First-principles data

## tetragonal Fe2Si3 (P-4c2)
DFT-PBEsol results
remark: doubtful: the gap is so narrow that the bands may be inverted
CBM effective mass: 2.04 mₑ

## Ti2CSn MAX phase
DFT-PBE results
remark: without LO-TO splitting
maximum zone-center phonon frequency (no LO-TO splitting): 603 cm-1

## 10H-ZnS, biaxially strained by -0.8% in the (0001) plane
HSE06@PBE results
calculated Eg: 3.4 eV
expt.: unstrained ZnS (β, F-43m): band gap = 3.54 eV (300 K)

## BP (P-6m2), -1% biaxial strain in the (0001) plane
rev-vdW-DF2 results
CBM effective mass: 0.32 mₑ
expt.: unstrained BP (zincblende, F-43m): electron mass = 0.67 m_e (300 K)

## W5GeSi2 (Ima2)
DFT-PBEsol results
volume per atom: 14 Å³ per atom

## InCl3, 2D sheet
DFT-r2SCAN results
remark: doubtful
hole effective mass (harmonic mean over directions): 2.067 mₑ

## trigonal CuNiSn2 (P-3m1)
DFT-PBE results
mean density of states in a window of roughly ±0.2 eV centred on EF: 0.406 states/eV per atom
mean magnitude of the group velocity on the Fermi surface: 8.358 10⁵ m/s

## Sb2SeTe2, 2D sheet
DFT-PBE results
IP: 5.0 eV

## rhombohedral MnSe (R-3m)
BLYP results
highest spin magnetic moment among all atomic sites: 4.158 μB

## orthorhombic NbMo2WS8 (Imm2)
PBE+D3(BJ) results
heat of formation: -1.0 eV atom⁻¹

## AlNi2Cu2 (R-3m)
EAM (force field) results
remark: doubtful: it relaxed to a cell whose proportions differ from the given one's by over 8%
elastic tensor component C44: 30.92 GPa
Poisson's ratio from the Hill-averaged bulk and shear moduli: 0.313
longitudinal sound speed in the polycrystalline material: 4.432 km/s
vt (polycrystal): 2.313 km/s
Debye temperature ΘD from the average sound velocity: 334.3 K

## tetragonal SrCaZr2O6 (P4/mmm), constrained to the SrCaTi2O6 lattice
DFT-PBEsol results
avg. NN distance rNN: 2.091 Å
avg. NN distance at the Zr site (6 neighbors): 1.937 Å

## rhombohedral MgZn3S3Se (R3m)
DFT-PBEsol results
volume per atom: 21 Å³ per atom

## CrNbCN (R3m)
DFT-PBEsol results
mean magnitude of the group velocity on the Fermi surface: 4.573 10⁵ m/s
highest spin magnetic moment among all atomic sites: 2.337 μB

## orthorhombic SnGe2N4 (Imma)
PET-MAD-S 1.6 (machine-learned potential) results
heat of formation: 0.1 eV atom⁻¹

## orthorhombic Mg3RuC4 (Immm)
DFT-r2SCAN results
heat of formation: 0.1 eV atom⁻¹

## chalcopyrite ZnGeAs2 (I-42d), -1.5% biaxial strain in the (110) plane
DFT-PBEsol results
relative change in the (110) interplanar spacing: 0.978 %

## tetragonal RbGeBr2I (P4/mmm)
DFT-PBEsol results
hole effective mass (harmonic mean over directions): 0.056 mₑ

## monoclinic TaNbO5 (Pm)
DFT-PBEsol results
shortest Nb–X distance (X in the first shell): 1.868 Å
longest Nb–X distance (X = first-shell neighbor): 2.240 Å

## trigonal Mg2ZnO3 (P-3m1), biaxially strained by +1.2% in the (0001) plane
r2SCAN+D4 results
volume per atom: 10 Å³ per atom

## orthorhombic CdZnSn4O10 (Amm2)
MACE-MPA-0 (machine-learned potential) results
heat of formation: -1.7 eV atom⁻¹

## MnTe (Cmcm), +4.5% biaxial strain in the (001) plane
DFT-PBEsol results
length of lattice vector a: 4.107 Å
unit-cell edge length b: 7.678 Å
lattice constant c: 5.644 Å
ρ_calc: 6.812 g/cm^3
avg. NN distance rNN: 2.804 Å
shortest Te–X distance (X in the first shell): 2.804 Å
expt.: unstrained MnTe (hexagonal, P63/mmc): density = 6 g/cm³ (298 K)

## trigonal ordered Cd0.25Zn0.75Te (P3m1)
optB88-vdW results
heat of formation: -0.4 eV atom⁻¹

## rhombohedral Ni2PI (R-3m)
DFT-r2SCAN results
mean density of states in a window of roughly ±0.2 eV centred on EF: 0.622 states/eV per atom
mean magnitude of the group velocity on the Fermi surface: 4.168 10⁵ m/s